* Ca2La3Ir2 in C2/m, (110) surface, 7.5 Å film: r2SCAN mean nearest-neighbour distance 2.792 Å, distance between the top and bottom atomic planes of the slab 6.074 Å, shortest nearest-neighbor distance 2.683 Å
* MgPd14Sb in P4/mmm, Cd atom occupying a Pd lattice site (CdPd) (site 1 of 5), 1 in every 28 substituted: HSE06 D(E) averaged from about 0.4 eV below to about 0.4 eV above EF 0.652 states/eV per atom
* CaPdNiP2, slab cut parallel to the (100) plane, roughly 8 Å in thickness, outermost Ca sites occupied by Sr: r2SCAN D(E) averaged from about 0.2 eV below to about 0.2 eV above EF 0.400 states/eV per atom
* Ti4MoNi in P4/mmm, (110) surface, 4.4 Å film: r2SCAN D(E) averaged from about 0.2 eV below to about 0.2 eV above EF 1.170 states/eV per atom
* Y2IrNi3 in R-3m: BLYP D(E) averaged from about 0.4 eV below to about 0.4 eV above EF 0.807 states/eV per atom
* Hf3Zn3N in Fd-3m: HSE06 E_form -0.73 eV/atom
* PbTe3 in P4/nmm, P atom occupying a Te lattice site (PTe) (next to 6 Te), 1 in every 24 substituted: mBEEF (remark: doubtful) D(E) averaged from about 0.4 eV below to about 0.4 eV above EF 0.404 states/eV per atom
* Cd2Mn3O8 in C2/m, S atom occupying an O lattice site (SO) (site 1 of 3), 1 in every 16 substituted: AK13 (remark: not the ground state) net spin magnetisation per cell 18 μB, largest atomic spin magnetic moment 3.058 μB